Calculated properties

According to r2SCAN+rVV10, the reaction Si-H + HF → Si-F + H2 of one molecule with one Si-H bond in hydrogenated silicon nitride glass (SiN:H, H atomic fraction 20%) represented by Si44N62H26 (at one 1.48 Å bond picked for a low transition state, with the attacked Si bonded to H at 1.48, N at 1.71, N at 1.76 and N at 1.79 Å, and the leaving H to 1 Si, in the product) (remark: the glass is a bond-switching model) has a Bader charge on Si at the site of attack of 3.13 e and a Bader charge of the fluorine from the molecule of -0.87 e.

At the r2SCAN+rVV10 level, the reaction Si-O + H2O → Si-OH + H-O of one molecule with one Si-O bond in non-crystalline SiO2 (for one 1.63 Å bond taken as typical, leaving O linking 2 Si at 142°, attacked Si 4-fold coordinated by O, before uptake of the gas molecule) (remark: a learned potential made the glass) shows a Bader charge on Si at the site of attack of 3.28 e and a net Bader charge on the departing O of -1.63 e.

According to r2SCAN+rVV10, the reaction Si-N + H2 → Si-H + H-N of one molecule with one Si-N bond in a-SiCN:H with 39 at.% H (modeled as Si36N22C28H54) (at one 1.78 Å bond picked as typical, with the attacked Si bonded to 3 N and 1 C, and the leaving N to 3 Si at angles of 120° and 125° to the bond, with the molecule beside it, before it reacts) (remark: the glass is a bond-switching model) has a Bader charge on Si at the site of attack of 3.02 e, a net Bader charge on the departing N of -2.29 e, a q_Bader(attacking H of the molecule) of -0.04 e and a transferred-H Bader charge of 0.03 e.

At the r2SCAN+rVV10 level, the reaction Si-CH3 + HF → Si-F + CH4 of one molecule with one Si-CH3 bond in hydrogenated a-SiC containing 42 atom % H (Si40C44H60 supercell) (at one 1.85 Å bond picked for a low transition state, with the attacked Si bonded to 4 C, and the leaving C to 3 H and 1 Si at angles of 105°, 111° and 116° to the bond, in the product) (remark: the glass is a bond-switching model) shows a Bader charge on Si at the site of attack of 2.92 e and a Bader charge of the fluorine from the molecule of -0.87 e.

According to r2SCAN+rVV10, the reaction Si-O + HBr → Si-Br + H-O of one molecule with one Si-O bond in porous organosilicate glass (SiCOH) with two methyl groups to three Si (modelled as Si27C18O45H54) (at one 1.64 Å bond picked for a low transition state, with the attacked Si bonded to 3 O and 1 C, and the leaving O to 2 Si at an angle of 133° to the bond, with the molecule beside it, before it reacts) (remark: the glass is a bond-switching model) has a Bader charge on Si at the site of attack of 3.15 e, a net Bader charge on the departing O of -1.63 e, a Bader charge of the bromine from the molecule of -0.25 e and a transferred-H Bader charge of 0.23 e.

At the r2SCAN+rVV10 level, the reaction Si-N + NH3 → Si-NH2 + H-N of one molecule with one Si-N bond in hydrogenated amorphous silicon carbonitride (SiCN:H) with 21% H (modelled as Si46N32C26H28) (at one 1.86 Å bond picked as typical, with the attacked Si bonded to 2 N and 2 C, and the leaving N to 3 Si at angles of 117° and 128° to the bond, before the molecule comes) (remark: the glass is a bond-switching model) shows a Bader charge on Si at the site of attack of 2.82 e and a net Bader charge on the departing N of -2.27 e.

At the r2SCAN+rVV10 level, the reaction Si-N + HCl → Si-Cl + H-N of one molecule with one Si-N bond in a-SiOCN (11 at.% H, Si40O40N18C10H14 supercell) (at one 1.74 Å bond picked as typical, with the attacked Si bonded to 3 O and 1 N, and the leaving N to 1 H and 2 Si at angles of 107° and 139° to the bond, with the molecule beside it, before it reacts) (remark: the glass is a bond-switching model) shows a Bader charge on Si at the site of attack of 3.22 e, a net Bader charge on the departing N of -1.96 e, a Bader charge of the chlorine from the molecule of -0.39 e and a transferred-H Bader charge of 0.38 e.

According to r2SCAN+rVV10, the reaction Si-OH + H2O → Si-OH + H2O of one molecule with one Si-OH bond in amorphous SiO2 (OH/Si = 1/6, modeled as Si36O75H6) (at one 1.62 Å bond picked as typical, with the attacked Si bonded to 4 O, and the leaving O to 1 H and 1 Si at an angle of 118° to the bond, before the molecule comes) (remark: the glass is a bond-switching model) has a Bader charge on Si at the site of attack of 3.26 e and a net Bader charge on the departing O of -1.46 e.

According to r2SCAN+rVV10, the reaction Si-CH3 + NH3 → Si-NH2 + CH4 of one molecule with one Si-CH3 bond in organosilicate glass (SiCOH) with CH3/Si = 1 (Si22C22O33H66 model) (once the molecule has reacted with one 1.84 Å bond taken as typical, where the attacked silicon was bonded to 3 O and 1 C and the departing carbon to 3 H and 1 Si, making angles of 109°, 111° and 113° with the bond) (remark: the glass is a bond-switching model) has a Bader charge on Si at the site of attack of 3.22 e and a Bader charge of the nitrogen from the molecule of -1.62 e.

At the r2SCAN+rVV10 level, the reaction Si-O + HF → Si-F + H-O of one molecule with one Si-O bond in SiCO glass without hydrogen (carbon content 9 at.%, represented by Si42C10O64) (reactant state with the molecule at the site, one scissile bond of 1.67 Å picked for a low-energy TS, attacked Si centre bearing 4 O, departing O bearing 2 Si at 133° to the scissile bond) (remark: the glass is a bond-switching model) shows a Bader charge on Si at the site of attack of 3.26 e, a net Bader charge on the departing O of -1.61 e, a Bader charge of the fluorine from the molecule of -0.79 e and a transferred-H Bader charge of 0.75 e.